Compound	Space group	System	Theory	Remark	Result	expt.
Zr2WNb2C5	R-3m	-	HSE06	-	calculated band gap 0.00 eV	-
ordered HgSnSe1.5Te0.5	Amm2	-	HSE06	doubtful: it includes the strain energy of another functional's geometry	formation energy -0.15 eV/atom	-
Nb2FeIr3	Cmmm	-	AM05	-	density of states within about 0.2 eV of the Fermi level 0.608 states/eV per atom; spin polarisation near the Fermi level -22.27 %; largest spin moment on one atom 1.243 μB	-
C40 NbSi2	P6222	-	PBEsol	-	calculated band gap 0.00 eV	band gap = 0 eV (a metal, no gap)
InAlCl6	C2	+0.5% uniaxial strain along [100]	DD-PBE0	-	calculated band gap 6.61 eV	-
PbZrSe3	Pnma	-	HSE06	-	calculated smallest direct gap 1.605 eV	-
Mg3YTe4	Cmmm	-	HSE06	-	density of states within about 0.2 eV of the Fermi level 0.291 states/eV per atom	-
CrVZrN3	P3m1	-	SevenNet-0 (machine-learned potential)	-	volume 10.0 Å³/atom	-
Fe2CdSi	P4/mmm	-	MACE-MPA-0 (machine-learned potential)	-	elastic constant C44 76.25 GPa; Poisson's ratio (Hill average) 0.249; longitudinal speed of sound in a polycrystal 4.380 km/s; transverse speed of sound in a polycrystal 2.531 km/s; elastic Debye temperature 349.0 K	-
Ga4AlInN6	R3	+1% biaxial strain in the (11-20) plane	HSE06	-	volume 12.0 Å³/atom	-
TiNi2	Fd-3m	-	EAM (force field)	-	bulk modulus 144 GPa	-
CrSCl (chromium thiochloride)	Pmmn	(001)-plane biaxial strain: -1%	HSE06	-	largest spin moment on one atom 2.818 μB	-
ordered LaSi0.25Ge0.75	Cm	-	PBEsol	without LO-TO splitting	highest zone-center phonon frequency 259 cm-1	-
ZrMo2SiC4	P3m1	-	PET-OMAD-S (machine-learned potential)	-	lowest optical phonon at the zone centre (negative if imaginary) 92.27 cm⁻¹	-
PtIn2SnO6	R3	-	PBEsol	-	volume 12.8 Å³/atom	-
delafossite PtCoO2	-	under +3.38% shear between [1-100] and [0001]	PBEsol	-	density of states within about 0.2 eV of the Fermi level 0.179 states/eV per atom; mean Fermi velocity 6.186 10⁵ m/s; energy relative to the unstrained cell 3.045 meV/atom; shear stress 2.860 GPa	-